Calculated properties

DFT-r2SCAN run on ZrPd6Zn5 (Cmmm) finished: shear modulus of elasticity = 52.3 GPa, elastic modulus = 141 GPa, Poisson's ratio ν = 0.35, ρ = 9.95 g/cm^3, modulus of hydrostatic compression = 158 GPa, A^U = 0.95
DFT-r2SCAN run on hexagonal Mo₄Mn₃ (P6/mmm, No. 191) finished: absorption cross section per particle volume (C_abs/V) for a small sphere immersed in water, 400 to 700 nm = 9.8 μm²/μm³, absorption cross section per particle volume (C_abs/V) for a small sphere immersed in water, 700 to 1350 nm = 2.9 μm²/μm³
r2SCAN+rVV10 run on monoclinic Pd₃CrTe₈ (C2/m, No. 12) finished: Pd 4d projected DOS at the Fermi level (states/eV per Pd atom) = 0.19, Cr 3d projected DOS at the Fermi level (states/eV per Cr atom) = 0.19, Te 5s projected DOS at the Fermi level (states/eV per Te atom) = 0.019, Te 5p projected DOS at the Fermi level (states/eV per Te atom) = 0.34
DFT-r2SCAN run on tetragonal Ba₂Ag₃Zn₄Al (P-4m2, No. 115) finished: density of states at the Fermi level = 0.51 per eV per atom
DFT-r2SCAN run on tetragonal Ti₄Nb₃Sn (P4/mmm, No. 123) finished: reflectance at a wavelength of 450 nm = 49 %, reflectance at a wavelength of 550 nm = 54 %, reflectance at a wavelength of 633 nm = 58 %, reflectance at a wavelength of 650 nm = 59 %
DFT-r2SCAN run on orthorhombic CaAg (Cmcm, No. 63) finished: V_zz(Ca) = 0.37 ×10²¹ V/m², electric field gradient asymmetry η at the calcium nucleus = 0.92, unsigned quadrupole coupling constant (QCC) of Ca = 0.364 MHz, highest ν_NQR(Ca) = 0.071 MHz, V_zz(Ag) = 4.80 ×10²¹ V/m², electric field gradient asymmetry η at the silver nucleus = 0.79
DFT-r2SCAN run on orthorhombic Sr₃Pd₂Au (Cmmm, No. 65) finished: V_zz(Pd) = 0.71 ×10²¹ V/m², electric field gradient asymmetry η at the palladium nucleus = 0.37, unsigned quadrupole coupling constant (QCC) of Pd = 11.3 MHz, highest ν_NQR(Pd) = 3.31 MHz
DFT-r2SCAN run on β-Be(OH)₂ finished: electron effective mass m_n* (density of states) = 0.54 mₑ, N_C (300 K) = 9.8e+18 cm^-3, E_CB2 − E_CB1 = 2.68 eV, m_h = 3.8 mₑ, density of states effective mass of holes = 3.5 mₑ, valence band effective density of states N_v at room temperature = 1.7e+20 cm^-3